Simulation summary

* ScY₂Ca₃Se₆ (C2/m, No. 12): r²SCAN Ca 3d partial density of states at the Fermi level per eV per Ca atom 0.27, Y 4d partial density of states at the Fermi level per eV per Y atom 0.90, Sc 3d partial density of states at the Fermi level per eV per Sc atom 1.62, Se 4p partial density of states at the Fermi level per eV per Se atom 0.057
* MgAl2Si6O16 (P1): r²SCAN cell volume per atom 15 Å³/atom
* jervisite (ScNaSi₂O₆): r²SCAN Bader volume averaged over Na sites 8.2 Å3, Bader volume averaged over Sc sites 8.3 Å3, Bader volume averaged over Si sites 2.8 Å3, Bader volume averaged over O sites 15.3 Å3
* Al₄ZnTa (Pmmm, No. 47): r²SCAN Zn NQCC (absolute value) 14.9 MHz, maximum zinc nuclear quadrupole resonance (NQR) frequency 4.37 MHz
* SnOsPa (P6̄2m, No. 189): r²SCAN formation energy -0.4 eV/atom
* RhNiTa₂ (I4/mmm, No. 139): r²SCAN Ta 5d orbital occupancy per atom 4.0, band center ε_5d − E_F of occupied Ta states -2.64 eV, Ni 3d orbital occupancy per atom 8.8, band center ε_3d − E_F of occupied Ni states -2.20 eV, Rh 4d orbital occupancy per atom 8.2, band center ε_4d − E_F of occupied Rh states -3.40 eV
* Al₃Ga₂CuY₃ (P6̄2m, No. 189): r²SCAN Bader volume averaged over Y sites 16.2 Å3, Bader volume averaged over Cu sites 22.8 Å3, Bader volume averaged over Ga sites 27.9 Å3, Bader volume averaged over Al sites 16.9 Å3
* YCu2Sn2 (P4/nmm): r²SCAN cell volume per atom 20 Å³/atom
* CdAgBaCl₆ (C2, No. 5): r²SCAN+rVV10 energy above the ground-state hull 66 meV atom⁻¹, cohesive energy per atom 3.23 eV/atom, D_calc 3.67 g/cm³
* PtPdNi₂ (P4/mmm, No. 123): r²SCAN average net Bader charge per Ni atom 0.36 e, average net Bader charge per Pd atom -0.17 e, average net Bader charge per Pt atom -0.54 e
* Tl₇Na₂ (P3̄1m, No. 162): r²SCAN bare conduction-electron plasma energy E_p 5.01 eV, unscreened plasma energy (minimum over polarisation directions) 4.34 eV, position of the lowest plasmon resonance 9.98 eV, −ε′/ε″ (633 nm) 1.3, solar absorptance of an opaque sample 21 %, visible light transmittance of a 10 nm film 25 %
* Al₂Ir₂Co₂FeTi (P4̄m2, No. 115): r²SCAN bare conduction-electron plasma energy E_p 3.16 eV, unscreened plasma energy (minimum over polarisation directions) 2.02 eV, position of the lowest plasmon resonance 19.44 eV, solar absorptance of an opaque sample 49 %, visible light transmittance of a 10 nm film 14 %, width of the hyperbolic region 0.00 eV